formula, system, theory, remark, ground-state Hf partial charge from intrinsic atomic orbitals [e]
HfO2/SiO2/Si(110), Hf atom (bonded to 6 O at 1.97 to 2.34 Å and 1 H at 2.03 Å; bonded to the added H; 1.2 Å into the amorphous HfO2 from the SiO2/HfO2 interface nearest the channel's lower face) at interstitial H (charge -1; 0.6 Å into the amorphous SiO2 from the SiO2/HfO2 interface nearest the channel's lower face) in a stack, DFT-HSE06, one small model of the interface, 1.47
HfO2/GaN(0001), Hf atom (bonded to 5 O at 1.90 to 2.23 Å and 1 Ga at 2.96 Å; 1.9 Å from the defect's centre; 1.9 Å into the amorphous HfO2 from the interface at the Ga face (0001) of GaN) at an O vacancy (charge 0; 2.5 Å into the amorphous HfO2 from the interface at the Ga face (0001) of GaN) in a stack, DFT-HSE06, one small model of the interface; atoms move off their sites, 1.49
HfO2/SiO2 on Si0.75Ge0.25(001) strained to Si, Hf atom (bonded to 5 O at 1.89 to 2.19 Å; 2.8 Å into the amorphous HfO2 from the SiO2/HfO2 interface nearest the channel's lower face) in a stack, DFT-HSE06, one small model of the interface; the alloy is an ordered stand-in, 1.59